- Be1 Na2 Se4 Si1 (I4̄): r2SCAN E_form -0.97 eV per atom
- Ba1 Cu1 Np1 S4 (P2₁/m): r2SCAN E_form -1.59 eV per atom
- Cu1 Ni1 Te2 (P4̄m2): r2SCAN+rVV10 E_form -0.09 eV per atom
- La3 N1 (P6₃/mcm): r2SCAN+rVV10 E_form -0.73 eV per atom